DFT results

With r2SCAN+rVV10, we obtain for MnCrTe₄ (space group P2/m, #10) an exfoliation energy of 24.4 meV/Å², an exfoliation energy of 108 meV/atom, an exfoliation energy without relaxing the layer of 31.6 meV/Å², a layer states at Fermi level of 0.27 per eV per atom and a layer work function of 5.26 eV.